Relaxed structures from a DFT study of these cases:
- a Ga vacancy with added H near the interface of pseudomorphic Al0.25Ga0.75N on GaN(0001)
- a Ga vacancy near the interface of pseudomorphic Al0.25Ga0.75N on GaN(0001)

They can include metastable forms and reference structures, such as a clean host or a free molecule. Learned potentials proposed many of the starting structures, and made any amorphous part.

A periodic cell (Al20Ga139HN160, charge +1, net moment 1 μB), relaxed in r2SCAN:
320
Lattice="12.7344 0 0 0 11.0283 0 0 0 25.7721" pbc="T T T"
N 0 1.84 0.712
N 3.184 1.838 0.668
N 6.367 1.84 0.712
N 9.551 1.838 0.667
N 1.59 4.594 0.713
N 4.777 4.594 0.711
N 7.957 4.595 0.708
N 11.144 4.594 0.711
N 0 7.352 0.667
N 3.184 7.354 0.712
N 6.368 7.352 0.664
N 9.55 7.354 0.708
N 1.593 10.108 0.712
N 4.774 10.108 0.712
N 7.96 10.108 0.711
N 11.141 10.108 0.711
Ga 1.598 0.922 1.334
Ga 4.771 0.922 1.333
Ga 7.965 0.922 1.333
Ga 11.138 0.922 1.333
Ga 0.001 3.676 1.345
Ga 3.185 3.67 1.333
Ga 6.369 3.677 1.343
Ga 9.551 3.671 1.332
Ga 1.587 6.436 1.333
Ga 4.782 6.436 1.332
Ga 7.955 6.436 1.331
Ga 11.148 6.436 1.332
Ga 0.001 9.184 1.333
Ga 3.185 9.19 1.345
Ga 6.368 9.184 1.332
Ga 9.552 9.19 1.343
N 1.592 0.921 3.291
N 4.771 0.921 3.291
N 7.959 0.921 3.29
N 11.139 0.921 3.291
N 3.182 3.675 3.291
N 6.365 3.677 3.297
N 9.548 3.675 3.29
N 12.732 3.677 3.298
N 1.588 6.435 3.291
N 4.775 6.435 3.29
N 7.955 6.435 3.29
N 11.142 6.435 3.29
N 3.182 9.191 3.299
N 6.365 9.189 3.29
N 9.549 9.191 3.297
N 12.732 9.189 3.291
Ga 3.18 1.839 3.932
Ga 6.364 1.838 3.928
Ga 9.547 1.839 3.931
Ga 12.731 1.838 3.928
Ga 1.589 4.597 3.928
Ga 4.771 4.597 3.928
Ga 7.956 4.597 3.928
Ga 11.138 4.597 3.928
Ga 3.18 7.352 3.928
Ga 6.364 7.353 3.931
Ga 9.547 7.352 3.928
Ga 12.731 7.353 3.931
Ga 1.587 10.111 3.929
Ga 4.773 10.111 3.929
Ga 7.955 10.111 3.928
Ga 11.14 10.111 3.928
N 3.182 1.839 5.885
N 6.366 1.839 5.882
N 9.549 1.839 5.884
N 12.733 1.839 5.883
N 1.591 4.596 5.883
N 4.774 4.596 5.883
N 7.958 4.596 5.882
N 11.141 4.596 5.882
N 3.182 7.353 5.883
N 6.366 7.353 5.884
N 9.549 7.353 5.882
N 12.733 7.353 5.884
N 1.59 10.111 5.883
N 4.774 10.111 5.883
N 7.957 10.11 5.882
N 11.141 10.11 5.883
Ga 1.591 0.92 6.524
Ga 4.776 0.92 6.523
Ga 7.958 0.92 6.523
Ga 11.143 0.92 6.523
Ga 0 3.677 6.523
Ga 3.183 3.677 6.523
Ga 6.367 3.677 6.523
Ga 9.551 3.677 6.523
Ga 1.592 6.434 6.523
Ga 4.775 6.434 6.523
Ga 7.959 6.434 6.523
Ga 11.142 6.434 6.523
Ga 0 9.192 6.523
Ga 3.183 9.191 6.523
Ga 6.367 9.192 6.524
Ga 9.55 9.191 6.523
N 1.588 0.92 8.475
N 4.772 0.921 8.474
N 7.956 0.921 8.473
N 11.14 0.92 8.474
N 3.18 3.678 8.474
N 6.364 3.678 8.476
N 9.548 3.678 8.473
N 12.732 3.677 8.475
N 1.589 6.434 8.474
N 4.772 6.435 8.475
N 7.956 6.435 8.474
N 11.139 6.435 8.473
N 3.18 9.192 8.476
N 6.364 9.192 8.475
N 9.548 9.192 8.476
N 12.731 9.192 8.474
Ga 3.179 1.84 9.116
Ga 6.363 1.839 9.117
Ga 9.547 1.84 9.115
Ga 12.73 1.838 9.118
Ga 1.589 4.597 9.117
Ga 4.77 4.597 9.116
Ga 7.956 4.597 9.116
Ga 11.138 4.597 9.116
Ga 3.178 7.353 9.117
Ga 6.363 7.354 9.115
Ga 9.547 7.353 9.117
Ga 12.73 7.354 9.115
Ga 1.586 10.112 9.118
Ga 4.771 10.112 9.117
Ga 7.954 10.113 9.117
Ga 11.139 10.112 9.118
N 3.18 1.84 11.064
N 6.364 1.838 11.068
N 9.548 1.839 11.062
N 12.731 1.837 11.069
N 1.591 4.598 11.068
N 4.769 4.598 11.066
N 7.959 4.598 11.067
N 11.139 4.597 11.065
N 3.179 7.352 11.067
N 6.364 7.354 11.065
N 9.548 7.351 11.068
N 12.732 7.354 11.062
N 1.585 10.112 11.069
N 4.773 10.114 11.068
N 7.954 10.115 11.067
N 11.142 10.112 11.068
Ga 1.591 0.921 11.714
Ga 4.772 0.923 11.714
Ga 7.959 0.924 11.715
Ga 11.139 0.921 11.715
Ga 3.181 3.676 11.713
Ga 6.365 3.679 11.7
Ga 9.551 3.676 11.711
Ga 12.733 3.677 11.702
Ga 1.587 6.435 11.713
Ga 4.771 6.435 11.708
Ga 7.957 6.435 11.709
Ga 11.143 6.434 11.711
Ga 3.18 9.192 11.702
Ga 6.364 9.194 11.709
Ga 9.548 9.193 11.7
Ga 12.731 9.189 11.715
N -0.001 3.676 13.645
N 6.363 3.682 13.64
N 3.179 9.192 13.645
N 9.543 9.193 13.641
N 1.62 0.937 13.669
N 4.742 0.94 13.669
N 7.987 0.942 13.671
N 11.108 0.938 13.669
N 3.181 3.642 13.669
N 9.552 3.644 13.662
N 11.171 6.448 13.661
N 1.556 6.452 13.668
N 4.8 6.453 13.663
N 7.923 6.454 13.671
N 6.362 9.161 13.664
N 12.728 9.155 13.671
Al 6.36 7.357 14.246
Al 3.18 1.839 14.276
Ga 6.364 1.846 14.292
Al 9.549 1.845 14.279
Ga 12.731 1.839 14.289
Ga 1.589 4.596 14.289
Ga 4.774 4.596 14.288
Ga 7.96 4.607 14.293
Ga 11.141 4.596 14.288
Ga 9.541 7.347 14.289
Ga 3.177 7.354 14.287
Al 12.727 7.351 14.278
Ga 1.586 10.109 14.29
Ga 4.769 10.114 14.287
Ga 7.957 10.113 14.289
Ga 11.134 10.109 14.292
N 6.305 7.39 16.143
N 3.179 1.837 16.168
N 9.559 1.833 16.171
N 0.004 1.875 16.243
N 6.354 1.866 16.246
N 7.93 4.401 16.198
N 1.562 4.577 16.243
N 4.798 4.577 16.243
N 11.184 4.573 16.242
N 0.012 7.349 16.17
N 3.184 7.387 16.242
N 9.71 7.478 16.196
N 1.62 10.09 16.244
N 4.739 10.09 16.242
N 7.985 10.101 16.244
N 11.115 10.102 16.246
H 7.136 6.91 16.502
Al 0.005 3.675 16.847
Al 3.179 9.189 16.846
Ga 12.73 9.179 16.849
Ga 1.596 0.92 16.851
Ga 4.759 0.918 16.852
Ga 7.964 0.936 16.851
Ga 11.143 0.929 16.855
Ga 3.178 3.665 16.852
Al 6.343 3.67 16.864
Ga 9.568 3.675 16.862
Ga 1.588 6.434 16.851
Ga 4.761 6.422 16.859
Ga 11.156 6.42 16.861
Ga 6.367 9.211 16.859
Al 9.544 9.219 16.865
N 0.002 3.676 18.739
N 6.358 3.671 18.746
N 3.181 9.19 18.737
N 9.55 9.201 18.746
N 1.624 0.938 18.807
N 4.738 0.937 18.807
N 7.991 0.94 18.808
N 11.113 0.939 18.81
N 3.183 3.638 18.808
N 9.56 3.631 18.811
N 11.186 6.448 18.81
N 1.561 6.451 18.807
N 4.801 6.452 18.806
N -0.001 9.151 18.807
N 6.362 9.16 18.806
N 7.931 6.449 18.959
Ga 0.001 1.846 19.413
Al 3.181 1.838 19.411
Ga 6.364 1.841 19.414
Al 9.553 1.835 19.412
Ga 1.586 4.591 19.413
Ga 4.779 4.592 19.417
Ga 7.958 4.582 19.388
Ga 11.15 4.591 19.416
Al 0.003 7.352 19.411
Ga 3.179 7.36 19.413
Al 6.351 7.362 19.401
Ga 9.561 7.36 19.387
Ga 1.595 10.106 19.41
Ga 4.763 10.108 19.413
Ga 7.963 10.108 19.416
Ga 11.14 10.108 19.414
N 3.183 1.838 21.301
N 9.552 1.835 21.302
N 0.003 7.353 21.301
N 6.36 7.357 21.299
N 0.001 1.876 21.372
N 6.365 1.873 21.372
N 1.559 4.576 21.371
N 4.806 4.576 21.373
N 7.927 4.566 21.368
N 11.177 4.575 21.373
N 3.183 7.39 21.371
N 9.559 7.394 21.367
N 1.625 10.091 21.37
N 4.74 10.091 21.371
N 7.99 10.091 21.372
N 11.112 10.092 21.372
Ga 7.956 6.435 21.95
Ga 1.598 0.922 21.971
Ga 4.767 0.923 21.972
Ga 7.965 0.923 21.972
Ga 11.137 0.923 21.972
Al 0.001 3.676 21.974
Ga 3.183 3.668 21.972
Al 6.367 3.674 21.97
Ga 9.551 3.667 21.969
Ga 1.585 6.436 21.972
Ga 4.78 6.436 21.972
Ga 11.15 6.438 21.969
Ga 0.001 9.182 21.971
Al 3.183 9.19 21.973
Ga 6.366 9.185 21.971
Al 9.552 9.19 21.969
N 1.626 0.939 23.931
N 4.739 0.939 23.931
N 7.993 0.94 23.931
N 11.107 0.939 23.931
N 3.182 3.636 23.931
N 9.55 3.636 23.93
N 0 3.676 23.869
N 6.366 3.676 23.866
N 1.557 6.453 23.931
N 4.809 6.453 23.93
N 7.923 6.453 23.919
N 11.177 6.453 23.93
N -0.001 9.15 23.931
N 3.182 9.19 23.868
N 6.366 9.151 23.93
N 9.55 9.191 23.866
Ga -0.001 1.842 24.528
Al 3.182 1.838 24.538
Ga 6.366 1.842 24.527
Al 9.55 1.839 24.537
Ga 1.587 4.593 24.528
Ga 4.778 4.593 24.527
Ga 7.955 4.595 24.522
Ga 11.145 4.593 24.526
Al -0.001 7.352 24.537
Ga 3.183 7.356 24.528
Al 6.368 7.351 24.532
Ga 9.548 7.355 24.522
Ga 1.594 10.107 24.528
Ga 4.771 10.107 24.528
Ga 7.962 10.107 24.526
Ga 11.138 10.107 24.527

A periodic cell (Al20Ga139HN160, charge +4), relaxed in r2SCAN:
320
Lattice="12.7344 0 0 0 11.0283 0 0 0 25.7721" pbc="T T T"
N 0.004 1.837 0.714
N 3.188 1.835 0.67
N 6.371 1.838 0.713
N 9.555 1.836 0.67
N 1.594 4.591 0.714
N 4.782 4.592 0.712
N 7.961 4.592 0.713
N 11.147 4.592 0.714
N 0.003 7.348 0.67
N 6.373 7.348 0.667
N 3.189 7.35 0.712
N 9.554 7.35 0.713
N 1.597 10.105 0.713
N 4.779 10.104 0.712
N 7.964 10.104 0.712
N 11.144 10.105 0.713
Ga 1.603 0.918 1.335
Ga 4.776 0.918 1.334
Ga 7.97 0.919 1.334
Ga 11.144 0.919 1.335
Ga 0.007 3.672 1.346
Ga 3.19 3.666 1.334
Ga 6.374 3.673 1.347
Ga 9.556 3.667 1.337
Ga 1.593 6.432 1.334
Ga 4.788 6.433 1.335
Ga 7.96 6.433 1.337
Ga 11.153 6.434 1.337
Ga 0.006 9.181 1.334
Ga 3.19 9.187 1.345
Ga 6.373 9.18 1.335
Ga 9.557 9.186 1.347
N 1.593 0.919 3.29
N 4.773 0.919 3.29
N 7.96 0.918 3.29
N 11.14 0.919 3.29
N 3.184 3.674 3.29
N 6.367 3.676 3.299
N 9.549 3.674 3.293
N 12.733 3.676 3.297
N 1.589 6.434 3.29
N 4.778 6.434 3.292
N 7.956 6.433 3.294
N 11.143 6.434 3.293
N -0.001 9.187 3.29
N 3.183 9.189 3.296
N 6.367 9.186 3.292
N 9.55 9.188 3.299
Ga 3.18 1.836 3.931
Ga 6.364 1.835 3.928
Ga 9.548 1.836 3.931
Ga 12.731 1.835 3.928
Ga 1.59 4.595 3.928
Ga 4.771 4.595 3.929
Ga 7.957 4.595 3.933
Ga 11.139 4.594 3.93
Ga 9.547 7.35 3.933
Ga 3.18 7.35 3.928
Ga 6.364 7.351 3.936
Ga 12.732 7.351 3.932
Ga 1.588 10.109 3.928
Ga 4.773 10.109 3.928
Ga 7.955 10.108 3.929
Ga 11.141 10.108 3.929
N -0.001 1.839 5.88
N 3.182 1.839 5.881
N 6.365 1.839 5.88
N 9.55 1.839 5.883
N 1.591 4.596 5.879
N 4.773 4.596 5.883
N 7.958 4.598 5.889
N 11.142 4.596 5.883
N -0.001 7.354 5.883
N 3.182 7.353 5.881
N 6.367 7.353 5.891
N 9.549 7.352 5.889
N 1.59 10.111 5.879
N 4.774 10.111 5.881
N 7.957 10.111 5.882
N 11.142 10.111 5.881
Ga 1.593 0.919 6.521
Ga 4.775 0.92 6.52
Ga 7.96 0.921 6.519
Ga 11.146 0.92 6.52
Ga 0.003 3.675 6.52
Ga 3.183 3.676 6.52
Ga 6.366 3.675 6.519
Ga 9.555 3.675 6.519
Ga 1.593 6.433 6.52
Ga 4.773 6.433 6.519
Ga 7.96 6.434 6.526
Ga 11.147 6.433 6.519
Ga 0.003 9.192 6.521
Ga 3.184 9.192 6.52
Ga 6.367 9.195 6.519
Ga 9.553 9.195 6.518
N 1.587 0.921 8.471
N 4.769 0.923 8.47
N 7.955 0.923 8.47
N 11.141 0.922 8.471
N 3.177 3.678 8.469
N 6.36 3.675 8.475
N 9.55 3.675 8.474
N 12.732 3.678 8.472
N 1.587 6.434 8.47
N 4.767 6.436 8.474
N 7.955 6.436 8.498
N 11.143 6.435 8.473
N 3.177 9.194 8.472
N 6.361 9.198 8.475
N 9.549 9.198 8.475
N 12.732 9.194 8.471
Ga 3.175 1.841 9.111
Ga 6.36 1.833 9.111
Ga 9.548 1.834 9.109
Ga 12.731 1.839 9.114
Ga 1.587 4.597 9.113
Ga 4.763 4.595 9.107
Ga 7.955 4.578 9.089
Ga 11.142 4.595 9.108
Ga 0.001 7.357 9.108
Ga 3.171 7.357 9.11
Ga 6.344 7.365 9.089
Ga 9.564 7.364 9.089
Ga 1.585 10.114 9.115
Ga 4.763 10.117 9.11
Ga 7.953 10.118 9.108
Ga 11.145 10.116 9.111
N 3.177 1.842 11.06
N 6.362 1.836 11.063
N 9.547 1.838 11.059
N 12.731 1.839 11.065
N 1.589 4.601 11.065
N 4.764 4.597 11.057
N 7.957 4.589 11.082
N 11.14 4.598 11.059
N 3.175 7.357 11.061
N 6.355 7.361 11.081
N 9.556 7.359 11.082
N 12.731 7.359 11.057
N 1.585 10.114 11.067
N 4.768 10.116 11.062
N 7.953 10.12 11.06
N 11.144 10.115 11.063
Ga 7.955 6.437 11.466
Ga 1.589 0.923 11.71
Ga 4.764 0.925 11.706
Ga 7.956 0.928 11.712
Ga 11.143 0.924 11.707
Ga 0.002 3.676 11.698
Ga 3.173 3.674 11.71
Ga 6.341 3.667 11.691
Ga 9.569 3.665 11.702
Ga 1.585 6.436 11.705
Ga 4.748 6.424 11.699
Ga 11.162 6.425 11.701
Ga -0.001 9.194 11.71
Ga 3.177 9.195 11.699
Ga 6.362 9.22 11.7
Ga 9.549 9.219 11.693
N 9.567 3.631 13.65
N 6.341 3.666 13.627
N 12.731 3.679 13.643
N 4.77 6.444 13.643
N 11.191 6.442 13.648
N 3.178 9.192 13.646
N 6.356 9.189 13.646
N 9.551 9.22 13.629
N 1.617 0.939 13.667
N 4.731 0.944 13.663
N 7.984 0.945 13.671
N 11.115 0.944 13.664
N 3.175 3.643 13.667
N 1.553 6.45 13.662
N 12.729 9.157 13.669
N 7.917 6.459 14.057
Ga 0 1.843 14.289
Al 3.172 1.842 14.275
Ga 6.351 1.828 14.291
Al 9.555 1.831 14.276
Ga 7.955 4.472 14.297
Ga 1.586 4.596 14.287
Ga 4.761 4.595 14.29
Ga 11.146 4.594 14.293
Al 0.007 7.357 14.27
Ga 3.159 7.355 14.285
Al 6.244 7.421 14.267
Ga 9.657 7.418 14.297
Ga 1.587 10.115 14.289
Ga 4.758 10.127 14.288
Ga 7.955 10.118 14.292
Ga 11.151 10.128 14.292
H 7.899 6.466 15.101
N 6.127 7.485 16.119
N 3.174 1.839 16.169
N 9.561 1.832 16.172
N 0.007 1.88 16.243
N 6.352 1.854 16.245
N 7.925 4.332 16.195
N 1.557 4.576 16.244
N 4.793 4.575 16.245
N 11.181 4.575 16.247
N 0.015 7.357 16.17
N 3.152 7.386 16.24
N 9.779 7.514 16.194
N 1.623 10.094 16.244
N 4.737 10.107 16.241
N 7.994 10.1 16.246
N 11.134 10.125 16.245
Ga 1.595 0.922 16.857
Ga 4.752 0.931 16.866
Ga 7.966 0.935 16.856
Ga 11.155 0.939 16.868
Al 0.005 3.673 16.854
Ga 3.173 3.665 16.858
Al 6.336 3.666 16.875
Ga 9.568 3.676 16.876
Ga 1.583 6.416 16.87
Ga 4.767 6.416 16.878
Ga 11.151 6.415 16.88
Ga 0.004 9.188 16.858
Al 3.182 9.19 16.852
Ga 6.381 9.206 16.876
Al 9.562 9.227 16.872
N 0.001 3.675 18.744
N 3.184 9.188 18.74
N 1.623 0.937 18.81
N 4.736 0.941 18.813
N 7.992 0.942 18.81
N 11.115 0.941 18.815
N 3.179 3.637 18.811
N 9.561 3.632 18.821
N 6.354 3.67 18.757
N 1.557 6.446 18.814
N 4.791 6.446 18.818
N 11.186 6.445 18.823
N 0.001 9.15 18.809
N 6.365 9.168 18.818
N 9.555 9.203 18.755
N 7.931 6.449 19.016
Ga 0.004 1.845 19.422
Al 3.178 1.838 19.419
Ga 6.364 1.837 19.423
Al 9.554 1.832 19.421
Ga 1.585 4.588 19.424
Ga 4.771 4.588 19.427
Ga 7.953 4.576 19.394
Ga 11.154 4.587 19.429
Al 0.005 7.354 19.422
Ga 3.174 7.361 19.422
Al 6.341 7.366 19.392
Ga 9.564 7.365 19.393
Ga 1.598 10.106 19.416
Ga 4.761 10.111 19.42
Ga 7.965 10.112 19.424
Ga 11.146 10.111 19.423
N 3.185 1.835 21.307
N 9.555 1.833 21.309
N 0.006 7.351 21.308
N 6.366 7.351 21.306
N 0.005 1.873 21.377
N 6.368 1.868 21.377
N 1.562 4.573 21.378
N 4.806 4.572 21.379
N 7.931 4.566 21.381
N 11.181 4.572 21.382
N 3.185 7.387 21.376
N 9.561 7.389 21.38
N 1.628 10.088 21.373
N 4.744 10.088 21.375
N 7.995 10.091 21.378
N 11.118 10.091 21.376
Ga 1.601 0.918 21.976
Ga 4.768 0.92 21.977
Ga 7.968 0.923 21.979
Ga 11.143 0.921 21.978
Al 0.007 3.671 21.981
Ga 3.182 3.663 21.979
Al 6.363 3.666 21.973
Ga 9.559 3.661 21.975
Ga 1.589 6.432 21.978
Ga 4.776 6.428 21.973
Ga 7.958 6.433 21.962
Ga 11.159 6.433 21.975
Ga 0.006 9.181 21.977
Al 3.185 9.187 21.977
Ga 6.371 9.19 21.971
Al 9.558 9.197 21.972
N 1.628 0.935 23.934
N 4.743 0.935 23.934
N 7.995 0.934 23.935
N 11.111 0.935 23.935
N 3.186 3.633 23.936
N 9.552 3.634 23.935
N 0.002 3.672 23.875
N 6.371 3.673 23.87
N 1.56 6.449 23.935
N 4.812 6.449 23.931
N 7.928 6.448 23.926
N 11.178 6.45 23.935
N 0.003 9.148 23.934
N 6.369 9.146 23.93
N 3.185 9.187 23.872
N 9.554 9.185 23.869
Ga 0.002 1.837 24.531
Al 3.185 1.833 24.54
Ga 6.368 1.836 24.529
Al 9.553 1.832 24.54
Ga 1.591 4.59 24.531
Ga 4.78 4.588 24.527
Ga 7.957 4.591 24.529
Ga 11.149 4.589 24.53
Al 0.003 7.35 24.539
Al 6.37 7.348 24.535
Ga 3.184 7.354 24.529
Ga 9.551 7.352 24.529
Ga 1.597 10.104 24.53
Ga 4.772 10.104 24.528
Ga 7.964 10.103 24.527
Ga 11.143 10.104 24.529

A periodic cell (Al20Ga139HN160), relaxed in r2SCAN:
320
Lattice="12.7344 0 0 0 11.0283 0 0 0 25.7721" pbc="T T T"
N 3.182 1.838 0.669
N 6.366 1.84 0.713
N 9.549 1.838 0.668
N 12.733 1.84 0.715
N 1.589 4.594 0.714
N 4.776 4.594 0.713
N 7.956 4.594 0.71
N 11.143 4.594 0.714
N 3.182 7.354 0.714
N 6.366 7.352 0.665
N 9.549 7.354 0.711
N 12.733 7.352 0.669
N 1.592 10.108 0.714
N 4.772 10.108 0.714
N 7.959 10.108 0.713
N 11.14 10.108 0.714
Ga 1.595 0.922 1.339
Ga 4.769 0.922 1.338
Ga 7.962 0.922 1.338
Ga 11.136 0.922 1.339
Ga 3.182 3.67 1.338
Ga 6.366 3.676 1.348
Ga 9.548 3.671 1.337
Ga 1.585 6.436 1.339
Ga 4.78 6.436 1.337
Ga 7.952 6.436 1.336
Ga 11.145 6.436 1.337
Ga 6.366 9.183 1.337
Ga 9.549 9.189 1.349
Ga 12.733 9.184 1.339
Ga 12.733 3.676 1.35
Ga 3.182 9.19 1.35
N 1.592 0.92 3.295
N 4.772 0.92 3.294
N 7.959 0.92 3.293
N 11.139 0.92 3.294
N 3.182 3.674 3.294
N 6.366 3.676 3.3
N 9.549 3.674 3.293
N 12.733 3.676 3.302
N 1.588 6.434 3.294
N 4.776 6.434 3.293
N 7.956 6.434 3.292
N 11.143 6.435 3.293
N 3.182 9.19 3.302
N 6.366 9.188 3.293
N 9.549 9.19 3.3
N 12.733 9.188 3.294
Ga 3.182 1.838 3.935
Ga 6.366 1.837 3.93
Ga 9.55 1.838 3.934
Ga 12.733 1.837 3.932
Ga 1.591 4.596 3.931
Ga 4.774 4.596 3.93
Ga 7.959 4.596 3.93
Ga 11.14 4.596 3.931
Ga 3.183 7.351 3.931
Ga 6.366 7.352 3.934
Ga 9.549 7.351 3.93
Ga 12.733 7.352 3.935
Ga 1.59 10.11 3.932
Ga 4.775 10.11 3.931
Ga 7.957 10.11 3.93
Ga 11.142 10.11 3.931
N -0.001 1.838 5.887
N 3.183 1.838 5.888
N 6.366 1.838 5.886
N 9.55 1.839 5.888
N 1.591 4.596 5.886
N 4.774 4.596 5.886
N 7.958 4.596 5.886
N 11.141 4.596 5.886
N -0.001 7.353 5.888
N 3.183 7.352 5.886
N 6.366 7.353 5.887
N 9.55 7.353 5.886
N 1.591 10.11 5.887
N 4.775 10.11 5.886
N 7.958 10.11 5.886
N 11.142 10.11 5.887
Ga 1.59 0.919 6.525
Ga 4.775 0.919 6.524
Ga 7.957 0.92 6.523
Ga 11.142 0.919 6.524
Ga -0.001 3.677 6.524
Ga 3.182 3.677 6.523
Ga 6.366 3.676 6.522
Ga 9.55 3.677 6.523
Ga 1.591 6.433 6.524
Ga 4.774 6.433 6.523
Ga 7.959 6.434 6.523
Ga 11.141 6.434 6.524
Ga -0.001 9.191 6.524
Ga 3.183 9.191 6.523
Ga 6.366 9.191 6.523
Ga 9.55 9.191 6.523
N 1.591 0.919 8.479
N 4.775 0.92 8.478
N 7.958 0.92 8.477
N 11.142 0.92 8.478
N -0.001 3.677 8.48
N 3.182 3.676 8.477
N 6.366 3.676 8.478
N 9.55 3.677 8.477
N 1.591 6.434 8.477
N 4.774 6.434 8.476
N 7.959 6.434 8.476
N 11.142 6.435 8.478
N 0 9.191 8.479
N 3.183 9.191 8.48
N 6.367 9.192 8.477
N 9.55 9.191 8.48
Ga -0.001 1.838 9.117
Ga 3.183 1.839 9.115
Ga 6.366 1.838 9.116
Ga 9.55 1.839 9.114
Ga 1.592 4.596 9.117
Ga 4.773 4.596 9.113
Ga 7.959 4.597 9.114
Ga 11.141 4.597 9.115
Ga 0 7.353 9.114
Ga 3.183 7.352 9.115
Ga 6.367 7.353 9.112
Ga 9.55 7.352 9.116
Ga 1.591 10.11 9.117
Ga 4.776 10.111 9.116
Ga 7.958 10.112 9.115
Ga 11.144 10.111 9.116
N 0 1.836 11.072
N 3.183 1.838 11.067
N 6.367 1.836 11.071
N 9.55 1.84 11.066
N 1.594 4.597 11.072
N 4.771 4.596 11.066
N 7.96 4.598 11.069
N 11.141 4.598 11.069
N 0.001 7.354 11.066
N 3.182 7.351 11.069
N 6.367 7.353 11.063
N 9.55 7.351 11.072
N 1.59 10.111 11.073
N 4.777 10.112 11.071
N 7.957 10.114 11.069
N 11.146 10.113 11.072
Ga 1.593 0.92 11.712
Ga 4.774 0.921 11.714
Ga 7.959 0.923 11.714
Ga 11.14 0.923 11.712
Ga -0.001 3.677 11.7
Ga 3.183 3.675 11.712
Ga 6.365 3.678 11.698
Ga 9.55 3.678 11.71
Ga 1.591 6.435 11.712
Ga 4.775 6.432 11.706
Ga 7.955 6.434 11.71
Ga 11.145 6.435 11.709
Ga 0 9.19 11.712
Ga 3.185 9.19 11.703
Ga 6.368 9.19 11.707
Ga 9.55 9.194 11.698
N -0.001 3.677 13.647
N 6.361 3.678 13.639
N 3.186 9.188 13.65
N 9.55 9.193 13.645
N 1.621 0.936 13.671
N 4.744 0.936 13.672
N 7.989 0.942 13.673
N 11.11 0.939 13.671
N 3.18 3.639 13.671
N 9.554 3.645 13.663
N 4.802 6.445 13.658
N 1.56 6.451 13.671
N 7.928 6.45 13.671
N 11.174 6.453 13.668
N 0 9.155 13.672
N 6.371 9.159 13.66
Ga -0.001 1.839 14.288
Al 3.183 1.837 14.276
Ga 6.365 1.846 14.293
Al 9.548 1.846 14.278
Ga 1.591 4.595 14.289
Ga 4.774 4.595 14.289
Ga 7.955 4.603 14.308
Ga 11.14 4.595 14.287
Ga 3.189 7.349 14.293
Al 6.364 7.349 14.278
Al 0.001 7.353 14.274
Ga 9.545 7.352 14.266
Ga 1.595 10.108 14.289
Ga 4.781 10.106 14.292
Ga 7.957 10.112 14.289
Ga 11.142 10.112 14.287
N 6.224 7.436 16.123
N 3.176 1.838 16.171
N 9.56 1.828 16.173
N 0.002 1.872 16.245
N 6.352 1.862 16.248
N 7.927 4.403 16.197
N 1.556 4.575 16.245
N 4.795 4.574 16.245
N 11.177 4.575 16.244
N 3.166 7.382 16.247
N 9.611 7.428 16.222
N 12.731 7.352 16.169
N 1.622 10.09 16.246
N 4.739 10.1 16.246
N 7.99 10.1 16.246
N 11.115 10.093 16.244
H 8.776 6.927 16.546
Ga 7.96 0.933 16.85
Al 0 3.672 16.847
Al 3.185 9.183 16.846
Ga 1.597 0.92 16.852
Ga 4.76 0.923 16.857
Ga 11.144 0.923 16.855
Ga 3.179 3.67 16.852
Al 6.355 3.68 16.856
Ga 9.551 3.68 16.859
Ga 1.583 6.432 16.852
Ga 4.796 6.431 16.856
Ga 11.165 6.421 16.859
Ga 0.003 9.181 16.852
Ga 6.378 9.176 16.86
Al 9.548 9.223 16.857
N 6.357 3.671 18.745
N 12.732 3.675 18.739
N 3.181 9.189 18.738
N 9.551 9.196 18.741
N 1.622 0.937 18.808
N 4.736 0.939 18.811
N 7.99 0.94 18.808
N 11.111 0.936 18.809
N 3.179 3.637 18.809
N 9.556 3.632 18.812
N 1.554 6.45 18.809
N 4.796 6.449 18.811
N 11.179 6.451 18.808
N -0.001 9.151 18.808
N 6.363 9.162 18.813
N 7.929 6.451 18.982
Ga -0.001 1.845 19.414
Al 3.179 1.839 19.413
Ga 6.364 1.843 19.414
Al 9.55 1.836 19.412
Ga 1.583 4.591 19.414
Ga 4.777 4.593 19.415
Ga 7.951 4.594 19.386
Ga 11.145 4.59 19.415
Al 0 7.352 19.414
Ga 3.179 7.357 19.412
Al 6.357 7.354 19.393
Ga 9.549 7.357 19.4
Ga 1.597 10.105 19.412
Ga 4.765 10.107 19.414
Ga 7.961 10.107 19.415
Ga 11.138 10.106 19.416
N 3.18 1.838 21.302
N 9.551 1.835 21.302
N -0.001 7.352 21.302
N 6.354 7.358 21.306
N -0.001 1.876 21.372
N 6.363 1.872 21.372
N 1.556 4.576 21.372
N 4.803 4.575 21.373
N 7.925 4.564 21.375
N 11.175 4.576 21.373
N 3.178 7.39 21.371
N 9.559 7.395 21.379
N 1.622 10.09 21.371
N 4.737 10.091 21.372
N 7.99 10.091 21.372
N 11.11 10.091 21.372
Ga 7.948 6.435 21.95
Ga 1.596 0.922 21.975
Ga 4.765 0.922 21.975
Ga 7.963 0.924 21.974
Ga 11.136 0.923 21.976
Ga 3.18 3.668 21.975
Al 6.363 3.672 21.972
Ga 9.549 3.666 21.972
Al 12.733 3.675 21.976
Ga 1.583 6.436 21.975
Ga 4.775 6.435 21.973
Ga 11.15 6.436 21.975
Ga -0.001 9.182 21.975
Al 3.18 9.189 21.975
Ga 6.364 9.187 21.973
Al 9.55 9.194 21.975
N 1.625 0.939 23.932
N 4.738 0.939 23.932
N 7.992 0.939 23.931
N 11.106 0.939 23.932
N 3.181 3.635 23.932
N 9.55 3.635 23.931
N 6.364 3.675 23.867
N 12.733 3.675 23.869
N 1.555 6.453 23.932
N 4.807 6.452 23.931
N 7.922 6.453 23.92
N 11.176 6.452 23.932
N 12.733 9.149 23.932
N 3.181 9.19 23.868
N 6.365 9.151 23.931
N 9.549 9.191 23.869
Al 3.181 1.838 24.543
Ga 6.365 1.842 24.532
Al 9.549 1.837 24.542
Ga 12.733 1.842 24.534
Ga 1.586 4.593 24.534
Ga 4.777 4.592 24.532
Ga 7.953 4.595 24.527
Ga 11.144 4.592 24.533
Ga 3.181 7.356 24.533
Al 6.367 7.351 24.536
Ga 9.546 7.355 24.528
Al 12.733 7.352 24.543
Ga 1.594 10.107 24.534
Ga 4.769 10.107 24.533
Ga 7.961 10.107 24.532
Ga 11.138 10.107 24.534
